DFT results

breakdown of Ru(C₂H₄)F₄ already adsorbed on ruthenium (0001) into RuF₄* and C₂H₄* / optB88-vdW//rev-vdW-DF2 (remark: this method puts whole depositions too far uphill) / ΔE of reaction with adsorbates at infinite separation: -0.13 eV
bare Mo(110), reaction [C5H4N]* + Mo(cht)(CO)3 → [C5H4N]Mo(cht)(CO)2* + CO (Mo(cht)(CO)3 = tricarbonyl(cycloheptatriene)molybdenum) at a full inhibitor layer of pyridine (bound by pyridine → C5H4N* + ½ H2; 4.6 per nm²), 1.54 nm² cell / optB88-vdW//r2SCAN+rVV10 (remark: not checked against measurements; a spectator ligand has slipped on or left its metal) / reaction energy from the separated reactants to the adsorbed products: 0.90 eV / reaction energy to the fully separated products, referenced to the separated reactants: 2.86 eV